Computed values

r²SCAN+D4 gives La2TeI2 in R-3m (orbitals: I La Te) a proportion of tellurium p states in the Fermi-level density of states of the isolated monolayer of 1 %.